Calculated properties

Formula	Functional	Remark	Valence band offset ΔE_v (positive if lower in Ga₂AsP) [eV]	Conduction band offset ΔE_c (positive if lower in Ga₂AsP) [eV]
P4̄m2 AlInP₂(100) [zincblende (110)] on a P4̄m2 Ga₂AsP(100) [zincblende (110)] substrate	hybrid DFT (HSE06)	not checked against measurements	-0.38	0.04